1. Ag4Zn2Al in #65, Sn_Al center, site fraction 1/4: GGA-PBEsol density of states within about 0.4 eV of the Fermi level 0.279 states/eV per atom
2. Ti3TaAl2N2 in P3m1, S substituting for N (next to 3 Ta and 3 Ti), 1 in 8: r²SCAN density of states within about 0.4 eV of the Fermi level 0.445 states/eV per atom
3. Y8GeAs4S3 in #166, Sb_As center (site 2 of 2), site fraction 1/8: OFR2 density of states within about 0.4 eV of the Fermi level 0.242 states/eV per atom
4. Sc2CuAl in #123, V_Sc[0] center, 32 atoms per supercell: HSE12s density of states within about 0.4 eV of the Fermi level 0.496 states/eV per atom
5. Pd2AuSnSb in #156, Al_Sn center, site fraction 1/6: optB88-vdW density of states within about 0.4 eV of the Fermi level 0.389 states/eV per atom
6. δ′-NbN in P63/mmc, As substituting for Nb, 1 in 24: HISS density of states within about 0.4 eV of the Fermi level 0.114 states/eV per atom
7. MnNi2Al3 in #123, Tl_Al center (13-fold site), site fraction 1/12: TM density of states within about 0.4 eV of the Fermi level 0.483 states/eV per atom, spin polarisation near the Fermi level -1.83 %, net spin moment of the cell 10.3 μB, largest spin moment on one atom 2.679 μB
8. AgInSn in #216, Ga_In center, site fraction 1/8: MS-PBEl (remark: doubtful) density of states within about 0.4 eV of the Fermi level 0.327 states/eV per atom